Formula, Symmetry, Theory, Volume per atom [Å3/atom]
AuReN2, #166, DFT (r2SCAN), 11.9